formula; space group; case; method; remark; result
In-site-doped In2O3 (Ia-3) with [La]/([La] + [In]) = 1.56% (4.8×10²⁰ cm⁻³); -; periodic array of neutral dopants, site beside 6 O, at the undoped r2SCAN lattice, site symmetry 2, no spin-orbit coupling; TASK on r2SCAN geometries; "not checked against measurements; another form is close in energy, and other methods may prefer it"; free-carrier-to-dopant ratio n_free/N_dop (carriers in host bands) 0.00
scandium-doped tetragonal ZrO2 (space group P42/nmc) with Sc on 12.5% of its cation sites and compensating vacancies on 3.12% of its O sites; -; clamped to the polar phase's (111) plane at -2% biaxial strain, in its own lowest orientation, one quasi-random Zr28Sc4O62 cell; r2SCAN+rVV10; this method missed its lab check; energy relative to the antipolar Pbca film -30.5 meV per formula unit
the aqueous cleavage of the Sc-O bond of Sc(OH)2(H2O)-OSc(OH)2(H2O) (a cluster model of Sc2O3) by H2O2 (keeping its O-O bond); -; 3 further explicit waters, etchant at 1 mol/L, a path on which the metal first binds the new group; PBE0-D3(BJ)/SMD//B3LYP-D4; "this method missed its lab check; includes the metal's uptake of water; the metal may hold too few waters; forms with a further bridge, which can be much lower, were left out"; "ΔG(separated reactants → reactant complex) at 25 °C -55.3 kJ mol⁻¹; Gibbs free energy of the first transition state (Sc-O bond formation) relative to the separated reactants at 25 °C -32.7 kJ mol⁻¹; Gibbs energy change at 25 °C from the separated reactants to the first intermediate (bond uncleaved, metal bearing a new group other than water) -53.1 kJ mol⁻¹; ΔG(separated reactants → Int2) at 25 °C, with the bond still intact and a new ligand other than water on the metal -67.4 kJ mol⁻¹; Gibbs free energy of TS3 (Sc-O bond cleavage) relative to the separated reactants at 25 °C -34.9 kJ mol⁻¹; free energy of the product complex with respect to the isolated reactants at 25 °C -45.7 kJ mol⁻¹"
hexagonal molybdenum monocarbide; P-6m2, hexagonal; Ni interstitial migration; PBEsol on r2SCAN geometries; not checked against measurements; "activation energy for migration within the (001) plane 2.49 eV; upper-bound activation energy for migration in three dimensions 4.69 eV; formation energy of the highest transition state for Ni migration, referenced to bulk Ni 7.44 eV"